{"compound": "the first transition state in the aqueous cleavage of the Zn-Se bond of Zn(OH)(H2O)2-SeH (a cluster model of ZnSe) by HF", "system": "3 further explicit waters, etchant at 1 mol/L, a path on which the metal first binds the new group; at this point: Zn-F forms", "method": "B3LYP-D4/C-PCM", "Zn–Se distance to the leaving group [Å]": 2.472, "magnitude of the imaginary vibrational frequency [1/cm]": 94, "forming Zn–F bond distance [Å]": 2.363, "∠(incoming group···central atom–leaving group) [deg]": 170}